With r2SCAN meta-GGA, we obtain for the Nb-V-Ir compound Nb$_{3}$V$_{3}$Ir$_{2}$ [R32] an intensity reflection coefficient at 450 nm of 63 %, an intensity reflection coefficient at 550 nm of 67 %, an intensity reflection coefficient at 633 nm of 66 % and an intensity reflection coefficient at 650 nm of 66 %.
Calculations on the Ba-Sr-Al compound BaSr$_{3}$Al$_{8}$ [P3m1] with r2SCAN meta-GGA yield an intensity reflection coefficient at 450 nm of 56 %, an intensity reflection coefficient at 550 nm of 55 %, an intensity reflection coefficient at 633 nm of 57 % and an intensity reflection coefficient at 650 nm of 59 %.